Q: What does r²SCAN give for an H atom (of a hydroxyl; nearest O at 0.970 and 2.39 Å; its O has In at 2.20 Å (which has 5 O), In at 2.27 Å (6 O), In at 2.42 Å (6 O)) at interstitial H (charge +1; as a hydroxyl; nearest metals In at 2.6 Å, In at 2.7 Å, In at 2.7 Å, Zn at 2.8 Å and Ga at 3.2 Å) in amorphous multicomponent oxide with In, Ga and Zn cations in a mole ratio of 2:1:1 (remark: such values missed their lab check, which had only other elements; a learned potential made the glass)?
A: The quadrupole coupling C_Q of ²H is 0.292 MHz and the field-gradient asymmetry η is 0.04.

Task: estimate the HSE06-D3(BJ)//r2SCAN+rVV10 result for the etch step (*O)3SiBr + HCl(g) → (*O)2SiBrCl + *OH (HCl breaking the Si-O back bond) on α-cristobalite SiO2 cut along the (101) plane and hydroxylated to 4.9 Q³ Si–OH groups per nm² (cell area 1.63 nm²).
Answer: calculated gap of the thin slab with its surface states (before the step) 7.19 eV, highest occupied level of the slab (before the step, relative to vacuum) -8.63 eV, lowest unoccupied level of the slab (before the step, relative to vacuum) -1.44 eV, calculated gap of the thin slab with its surface states (at the transition state) 5.73 eV and calculated gap of the thin slab with its surface states (with the products adsorbed) 6.46 eV